{"compound": "Cd1 Mn2 S1 Se2", "space_group": "Imm2", "method": "PBEsol", "remark": "not the ground state", "formation energy per atom [eV per atom]": -0.36}
{"compound": "Al1 Ga2 Sb3", "space_group": "F222", "method": "r2SCAN", "remark": "doubtful: it includes the strain energy of another functional's geometry", "formation energy per atom [eV per atom]": 0.08}
{"compound": "ScBi (scandium bismuthide)", "space_group": "Pm3̄m", "method": "PBEsol", "formation energy per atom [eV per atom]": -0.49}
{"compound": "Co1 Ni1 O3", "space_group": "R3̄", "method": "r2SCAN", "formation energy per atom [eV per atom]": -1.23}
{"compound": "Be2 S3 Zn1", "space_group": "Cc", "method": "PBEsol", "formation energy per atom [eV per atom]": -1.00}
{"compound": "GeS", "space_group": "F-43m", "method": "rev-vdW-DF2", "formation energy per atom [eV per atom]": -0.04, "lab value": "GeS (Pnma): formation enthalpy = -69 kJ/mol (298 K)"}
{"compound": "AlGa2N2P", "space_group": "P3m1", "method": "HSE06", "remark": "doubtful: it includes the strain energy of another functional's geometry", "formation energy per atom [eV per atom]": -0.57}
{"compound": "TaAsSe", "space_group": "Immm", "method": "RPA@r2SCAN", "formation energy per atom [eV per atom]": -0.63}